First-principles data

At the DFT-r2SCAN level, tetragonal Sr$_{2}$MgRhO$_{6}$ (I4/m, no. 87) shows a Sr c-axis RMS displacement at 298 K of 0.086 Å, an rms thermal displacement of Sr atoms normal to the c axis at 298 K of 0.087 Å, a Mg c-axis RMS displacement at 298 K of 0.066 Å, an rms thermal displacement of Mg atoms normal to the c axis at 298 K of 0.068 Å, a Rh c-axis RMS displacement at 298 K of 0.054 Å and an rms thermal displacement of Rh atoms normal to the c axis at 298 K of 0.055 Å.
At the DFT-r2SCAN level, tetragonal SrB$_{2}$C$_{2}$ (I4/mcm, no. 140) (remark: without LO-TO splitting) shows a highest-frequency Γ mode without LO–TO splitting of 1248 1/cm.